First-principles data

a regular As-As bond with added 2 F near the interface of Al2O3 on As-terminated GaAs(001) (1.0 Å inside the GaAs from interface 1, where its top As-terminated (001) surface meets Al2O3) was studied in hybrid DFT (HSE06) (remark: one site in one model), where its net spin magnetic moment in charge state 0 equals 0.00 μ_B.
an N vacancy with added F near the interface of Si3N4 on the polar faces of GaN (3.9 Å into the GaN from interface 1, the Ga face, (0001), of GaN against Si3N4) was studied in hybrid DFT (HSE06) (remark: one site in one model), where its net spin magnetic moment in charge state 0 equals 0.00 μ_B, its minimum bond length at the F atom (F–Ga bond), charge state 0 equals 1.866 Å and its partial charge of the fluorine atom from intrinsic atomic orbitals, charge state 0 equals -0.46 e.
Within hybrid DFT (HSE06), a Sb-substituted Ge dangling-bond site (two Ge and one O back-bonds) near the HfO2/Ge(001) interface (depth 0.3 Å in the Ge, lower (001) face against HfO2, interface 2) (remark: one site in one model) is found to have a net spin magnetic moment in charge state 0 of 0.00 μ_B, a minimum bond length at the Sb atom (Sb–O bond), charge state 0 of 2.100 Å and a partial charge of the antimony atom from intrinsic atomic orbitals, charge state 0 of 0.78 e.
Within hybrid DFT (HSE06), a near-interface V_O–N defect in the m-HfO2(001)/a-SiO2 stack (0.5 Å from interface 2, on the monoclinic HfO2 side) (remark: one site in one model) is found to have a net spin magnetic moment in charge state +2 of 1 μ_B, a minimum bond length at the N atom (N–Si bond), charge state +2 of 1.724 Å, a partial charge of the nitrogen atom from intrinsic atomic orbitals, charge state +2 of -0.75 e and a maximum on-site spin moment from Hirshfeld partitioning, on N, charge state +2 of 0.73 μ_B.
Within hybrid DFT (HSE06), V on Si's site with added H near the interface of nitrided SiO2 on the polar faces of 4H-SiC (3.1 Å inside 4H-SiC at interface 1 with nitrided SiO2 (Si face, (0001))) (remark: one site in one model) is found to have a net spin magnetic moment in charge state 0 of 2 μ_B and a maximum on-site spin moment from Hirshfeld partitioning, on V, charge state 0 of 1.72 μ_B.
Within hybrid DFT (HSE06), an O vacancy with added S near the interface of amorphous ZrO2 on amorphous Al2O3 (0.1 Å into the amorphous Al2O3 from interface 1) (remark: one site in one model) is found to have a net spin magnetic moment in charge state 0 of 0.00 μ_B, a minimum bond length at the S atom (S–Al bond), charge state 0 of 2.206 Å and a partial charge of the sulfur atom from intrinsic atomic orbitals, charge state 0 of -0.47 e.
Within hybrid DFT (HSE06), an Al vacancy near the interface of pseudomorphic Al0.25Ga0.75N on GaN(0001) (3.5 Å into the Al0.25Ga0.75N from interface 2, the N face, (000-1), of GaN against Al0.25Ga0.75N, at a site bonded to 4 N) (remark: one site in one model) is found to have a net spin magnetic moment in charge state -2 of 1 μ_B, a shortest N–N internuclear distance across the vacancy with defect charge q = -2 of 3.44 Å and a maximum on-site spin moment from Hirshfeld partitioning, on N, charge state -2 of 0.75 μ_B.
interstitial hydrogen near the interface between Si2N2O and Si(001) (5.6 Å on the Si side of interface 1, coordinated by 2 Si at charge +1 and by 1 Si at charge -1) was studied in hybrid DFT (HSE06) (remark: one site in one model), where its net spin magnetic moment in charge state +1 equals 0.00 μ_B, its minimum bond length at the H atom (H–Si bond), charge state +1 equals 1.597 Å and its partial charge of the hydrogen atom from intrinsic atomic orbitals, charge state +1 equals -0.13 e.
an N vacancy near the interface of pseudomorphic Al0.5Ga0.5N on GaN(0001) (0.9 Å into the GaN from interface 2, the N face, (000-1), of GaN against Al0.5Ga0.5N, at a site bonded to 1 Al + 3 Ga) was studied in hybrid DFT (HSE06) (remark: one site in one model), where its net spin magnetic moment in charge state 0 equals 1 μ_B, its shortest Ga–Ga internuclear distance across the vacancy with defect charge q = 0 equals 2.90 Å and its maximum on-site spin moment from Hirshfeld partitioning, on Ga, charge state 0 equals 0.20 μ_B.
a Si dangling bond (backed by two Si and one Ge) with P in place of the Si near the interface of SiO2 on Si0.5Ge0.5(001) strained to Si (0.8 Å into the Si0.5Ge0.5 from interface 2) was studied in hybrid DFT (HSE06) (remark: one site in one model), where its net spin magnetic moment in charge state 0 equals 0.00 μ_B, its minimum bond length at the P atom (P–Si bond), charge state 0 equals 2.320 Å and its partial charge of the phosphorus atom from intrinsic atomic orbitals, charge state 0 equals -0.23 e.
Within hybrid DFT (HSE06), nitrogen on the oxygen site near the interface of a-HfO2 on a-InGaZn4O7 (d = 1.9 Å from interface 2 into a-InGaZn4O7, first shell 1 Ga / 1 In / 2 Zn) (remark: one site in one model) is found to have a net spin magnetic moment in charge state 0 of 1 μ_B, a minimum bond length at the N atom (N–Ga bond), charge state 0 of 1.895 Å, a partial charge of the nitrogen atom from intrinsic atomic orbitals, charge state 0 of -0.82 e and a maximum on-site spin moment from Hirshfeld partitioning, on N, charge state 0 of 0.80 μ_B.
a freestanding 2H-phase MoS2 monolayer with one S atom replaced by F under 2% in-plane biaxial tension was studied in hybrid DFT (HSE06) (remark: the spin is unsure; such sites, shapes and spins missed their lab check), where its net magnetic moment from spin at q = -1 equals 2 μ_B.